compound	symmetry	method	result
monoclinic Ca2MgRuO6	P21/c, monoclinic	r2SCAN	mean Bader charge (Ca) 1.61 e; mean Bader charge (Mg) 1.76 e; mean Bader charge (Ru) 2.25 e; mean Bader charge (O) -1.20 e
Sr2Rh5Bi4	Fmmm	r2SCAN	mean Bader charge (Sr) 1.44 e; mean Bader charge (Rh) -0.64 e; mean Bader charge (Bi) 0.08 e